Crystal & Symmetry & Case & Functional & Result \\
\hline
CrRh$_4$Ga$_3$ & R$\bar{3}$m & neutral Ga-on-Rh antisite defect (Ga$_{Rh}$) (8-fold site), calculated in a cell of 32 atoms & r2SCAN & electronic density of states near the Fermi level (within about 0.4 eV) 0.467 states/eV per atom; spin polarisation near the Fermi level 36.31 %; net μ$_{spin}$ per cell 14.54 Bohr magnetons; largest atomic spin magnetic moment 3.253 Bohr magnetons \\
Sr2Ca3Zn2 & P-1 & neutral Ca vacancy (4-fold site), 35-atom cell & PBEsol & electronic density of states near the Fermi level (within about 0.4 eV) 1.148 states/eV per atom \\